Simulation summary

With r2SCAN+rVV10, we obtain for Ag on Sb's site in orthorhombic Sb2Se3 in Pnma (on the 4c site with 6 Se neighbours at a mean 2.95 Å) a nearest-neighbour distance dNN of Ag (neighbour: Se), charge +1 of 2.66 angstrom, an off-center displacement of Ag (charge state +1) of 0.47 angstrom, a nearest-neighbour distance dNN of Ag (neighbour: Se), charge 0 of 2.68 angstrom, an off-center displacement of Ag (charge state 0) of 0.97 angstrom, a nearest-neighbour distance dNN of Ag (neighbour: Se), charge -1 of 2.64 angstrom and an off-center displacement of Ag (charge state -1) of 0.67 angstrom. With r2SCAN+rVV10, we obtain for Ag on Ge's site in cristobalite-like GeSe2 in I-42d (remark: this charge state isn't settled) a nearest-neighbour distance dNN of Ag (neighbour: Se), charge +3 of 2.68 angstrom, an off-center displacement of Ag (charge state +3) of 1.71 angstrom, a nearest-neighbour distance dNN of Ag (neighbour: Se), charge +2 of 2.58 angstrom, an off-center displacement of Ag (charge state +2) of 1.89 angstrom, a nearest-neighbour distance dNN of Ag (neighbour: Se), charge +1 of 2.53 angstrom and an off-center displacement of Ag (charge state +1) of 1.75 angstrom. With DD-RSH-CAM, we obtain for silver on the magnesium site (Ag_Mg) in ordered Mg0.25Zn0.75Se in P-43m, no. 215 (alloy with ordered site occupancies) a nearest-neighbour distance dNN of Ag (neighbour: Se), charge +1 of 2.53 angstrom, an off-center displacement of Ag (charge state +1) of 0.15 angstrom, a nearest-neighbour distance dNN of Ag (neighbour: Se), charge 0 of 2.57 angstrom and an off-center displacement of Ag (charge state 0) of 0.02 angstrom.